GGA-PBE predicts that In2BAs3 in P3m1, no. 156 has a bulk modulus B of 58 GPa.
PET-OMAD-S (machine-learned potential) gives Ga5AlAs6 in P3m1, no. 156 an E_form of -0.33 eV per atom.
SCAN gives RhCoAl2 in P4/mmm, no. 123 (+0.75% [100] uniaxial strain) an electronic density of states near the Fermi level (within about 0.2 eV) of 0.334 states/eV per atom and a mean magnitude of the group velocity on the Fermi surface of 3.744 10⁵ m/s.
DFT-LDA predicts that LiNiF4 in Cmmm (remark: without LO-TO splitting) has a top zone-centre optical mode of 644 cm-1.
PW91 predicts that MnPtAgSn in F-43m, no. 216 (in the unit cell of MnPtAgGe) has an electronic density of states near the Fermi level (within about 0.2 eV) of 0.330 states/eV per atom, a mean magnitude of the group velocity on the Fermi surface of 6.631 10⁵ m/s, a spin polarization near the Fermi level of -2.41 % and a largest single-site spin moment (m_max) of 3.663 μ_B.
r²SCAN predicts that SiGe in Pmm2, no. 25 has a lowest optical phonon frequency at Γ (imaginary shown as negative) of 77.40 cm-1.
MACE-MPA-0 (machine-learned potential) predicts that V3C2 in Pnma, no. 62 has a GH of 129.0 GPa, an aggregate Young's modulus Y (VRH) of 341.1 GPa, a Voigt-Reuss-Hill Poisson ratio ν_VRH of 0.322, a longitudinal sound speed in the polycrystalline material of 9.036 km s⁻¹, a shear sound speed (polycrystalline) of 4.627 km s⁻¹ and a Debye temperature derived from elastic moduli of 722.3 K.
DFT-LDA predicts that a two-dimensional crystal of FeI2 has a magnetization M of 1.33 Bohr magnetons per atom.
GGA-PBE gives La2Co2AlAs in P4mm, no. 99 a unit-cell edge length a of 4.215 Å, a lattice constant c of 7.118 Å, a D_calc of 6.535 g/cm^3 and a mean NN distance of 2.631 Å.
GGA-PBE gives Mn2RuNbO6 in R3, no. 146 (remark: not the ground state) a computed band gap of 0.00 eV.
SevenNet-l3i5+D3(BJ) (machine-learned potential) predicts that Mg3Cd3S4Se2 in Cm, no. 8 has a volume of 19.6 Å³/atom.
DFT-LDA predicts that SnPb3 in P-4m2, no. 115 (remark: doubtful) has a mean magnitude of the group velocity on the Fermi surface of 5.999 10⁵ m/s.